Simulation summary

Task: estimate the result of a mean-field microkinetic model on optB88-vdW//rev-vdW-DF2 (worse than guessing on published processes) for Ru deposition on an Ru(10-11) substrate by thermal ALD with sequential exposures to Ru(2,3-dimethyl-1,3-butadiene)(CO)₃ and N₂H₄ (doses: 10 Pa for 2 s then 100 Pa for 10 s, with 5 s purges, dmbd: 2,3-dimethylbutadiene) (remark: this model missed its lab check; the precursor already loosens a ligand as it lands; the model has no sink for the precursor's carbon, so any that stays limits growth; self-limited growth).
Answer: net Ru growth per cycle (400 °C) 2.6 atoms/nm²